Simulation summary

zinc-blende BP [F-43m], La on B's site, neutral, La relaxed off the site
functional: HSE06 (partly with r2SCAN force constants) + T-matrix and Boltzmann transport
remark: the same calculation in r2SCAN missed its lab check; from a small supercell, whose images affect the defect strongly; rough, as an atom is too loosely held to be harmonic; the force constants are rough
defect concentration n$_d$ that lowers κ$_L$ by 10% at room temperature: 1.2e+18 cm⁻³
defect concentration n$_d$ that lowers κ$_L$ by 50% at room temperature: 1.6e+19 cm⁻³

amorphous Ga-Zn oxide (Ga:Zn = 1:1), Zn atom (with a share of the trapped electrons; neighbours O at 2.02, 2.03 and 2.47 Å; nearest metal Zn at 2.41 Å; 2.78 Å from the defect) at interstitial H (charge -1; as a hydroxyl; nearest metals Ga at 2.5 Å, Ga at 2.5 Å, Zn at 2.5 Å, Zn at 2.6 Å and Zn at 2.8 Å)
functional: DFT-r2SCAN
remark: a learned potential made the glass; metals trap two of the electrons, and in HSE06 such forms are almost never as stable as charge +1
change in s-orbital occupation in the atomic sphere relative to the same atom in the defect-free structure: 0.19

bare Mo(110) surface, N atom (in NH2; bonded to 2 H, and to 2 Mo of the surface; one of 2 alike) of the adsorbed product of the step N2H4 → NH2* + NH2* (N2H4 dissociates at its N-N bond), coverage 0.89 per nm²
functional: PBEsol ΔSCF on r2SCAN+rVV10 geometries
remark: not checked against measurements; the product may have lower forms
E$_B$(N 1s) + Φ(adsorbate-free surface) − E$_B$(N 1s, N bonded to 2 H and N in N$_2$H$_4$ gas): -3.11 eV

rutile TiO$_2$ supercell (8 formula units) containing 1 oxygen vacancy and 2 La substituting for Ti, lowest arrangement found, (110) film at 0% biaxial strain, space group P1, the ideal rutile cell's axes a ≤ b
functional: r2SCAN+rVV10
remark: this method missed its lab check; the rutile cell is partly reconstructed; for one orientation of the dopants; r2SCAN+rVV10 missed a lab check of how strain shifts anatase's soft mode; undoped rutile TiO2 comes out much too soft
soft-mode frequency (E ∥ a): 182 cm-1
b-axis soft-mode frequency: 315 cm-1
frequency of the soft mode polarized along c: 410 cm-1
soft-mode dielectric strength normalised to the sum over all polar phonons (E ∥ a): 0.14
soft-mode dielectric strength normalised to the sum over all polar phonons (E ∥ b): 0.11
fraction of the c-axis ionic permittivity due to the soft mode: 0.08

Ru [P6$_3$/mmc], (01$\bar{1}$2) slab, 15.8 Å slab, relaxed in the 1×1 cell, cut between atomic planes 0.53 Å apart, for the Ru atom 2.46 Å below the outermost atom
functional: DFT-r2SCAN
out-of-plane displacement Δz from the bulk site (positive outward): 0.02 Å
lateral atomic relaxation from the bulk-truncated position: 0.01 Å
Bader charge: 0.09 e
minimum Ru-Ru distance: 2.477 Å

hexagonal BN, C incorporated on the B sublattice, at the measured lattice, charge +1
functional: DFT-r2SCAN
remark: such values missed their lab check, which had only other elements
initial-state contribution to the B 1s XPS binding-energy shift from the pristine crystal, averaged over 6 atoms 2.5 Å from the defect centre: 1.43 eV
initial-state B 1s BE shift vs. pristine bulk (one atom, 3.6 Å from defect center): 0.52 eV

a-Al$_2$O$_3$ slab with 7.2 surface OH per nm², reaction WF6 → WF5* + F* at a full inhibitor layer of bis(dimethylamino)dimethylsilane (bound by SiMe2(NMe2)2 + H* → SiC4H12N* + C2H7N; 1.8 per nm²), less one molecule per cell,, 1.11 nm² cell
functional: optB88-vdW//r2SCAN+rVV10
remark: not checked against measurements; one patch of a glass that a learned potential made; other bonds change too; the slab has a lower form
ΔE$_r$ for forming the adsorbed products from the non-interacting reactants: -1.89 eV

gas-phase reaction CH3CH(CH3)CH(CH3)CH3 → 2 CH3CHCH3
functional: ωB97M-V//PBE0-D3(BJ)
remark: not checked against measurements
reaction enthalpy at 298 K: 346.8 kJ mol⁻¹